Calculated properties

Calculations on tetragonal TiZrGe [P4/nmm] with r2SCAN yield a formation enthalpy of -0.82 eV per atom. With MACE-MPA-0 (machine-learned potential), we obtain for tetragonal RuWTaTi [P4mm] a wavenumber of the lowest-lying optical phonon at the Brillouin zone centre (negative if imaginary) of 119.9 cm⁻¹.